[r²SCAN] amorphous In-Ga-Zn-O (In:Ga:Zn = 1:1:4), 12 In atoms, melt-quench model no. 1, without defects (remark: not checked against measurements; a learned potential made the glass): initial-state In 1s core-level shift (CLS) from the mean binding energy of all In sites, averaged over the 9 with 5 O nearest neighbours = -0.04 eV
[r²SCAN] amorphous In-Ga-Zn-O (In:Ga:Zn = 4:2:3), 32 In atoms, melt-quench model no. 3, without defects (remark: not checked against measurements; a learned potential made the glass): initial-state In 1s core-level shift (CLS) from the mean binding energy of all In sites, averaged over the 3 with 4 O nearest neighbours = 0.04 eV, initial-state In 1s core-level shift (CLS) from the mean binding energy of all In sites, averaged over the 14 with 5 O nearest neighbours = 0.01 eV, initial-state In 1s core-level shift (CLS) from the mean binding energy of all In sites, averaged over the 14 with 6 O nearest neighbours = -0.07 eV
[r²SCAN] amorphous In-Ga-Zn oxide (In:Ga:Zn = 5:1:6), 30 In atoms, defect-free, quenched sample 1 (remark: not checked against measurements; a learned potential made the glass): initial-state In 1s core-level shift (CLS) from the mean binding energy of all In sites, averaged over the 13 with 5 O nearest neighbours = 0.11 eV, initial-state In 1s core-level shift (CLS) from the mean binding energy of all In sites, averaged over the 15 with 6 O nearest neighbours = -0.10 eV
[r²SCAN] amorphous In-Ga-Zn-O (In:Ga:Zn = 3:1:1), 42 In atoms, melt-quench model no. 1, without defects (remark: not checked against measurements; a learned potential made the glass): initial-state In 1s core-level shift (CLS) from the mean binding energy of all In sites, averaged over the 21 with 5 O nearest neighbours = 0.05 eV, initial-state In 1s core-level shift (CLS) from the mean binding energy of all In sites, averaged over the 20 with 6 O nearest neighbours = -0.07 eV
[r²SCAN] amorphous InGaZnO4 of low density (5.24 g/cm³), 24 In atoms, defect-free, quenched sample 8 (remark: not checked against measurements; a learned potential made the glass): initial-state In 1s core-level shift (CLS) from the mean binding energy of all In sites, averaged over the 15 with 5 O nearest neighbours = -0.04 eV, initial-state In 1s core-level shift (CLS) from the mean binding energy of all In sites, averaged over the 7 with 6 O nearest neighbours = 0.06 eV
[r²SCAN] amorphous In-Ga-Zn-O (In:Ga:Zn = 1:3:2), 12 In atoms, melt-quench model no. 2, without defects (remark: not checked against measurements; a learned potential made the glass): initial-state In 1s core-level shift (CLS) from the mean binding energy of all In sites, averaged over the 6 with 5 O nearest neighbours = 0.08 eV, initial-state In 1s core-level shift (CLS) from the mean binding energy of all In sites, averaged over the 6 with 6 O nearest neighbours = -0.08 eV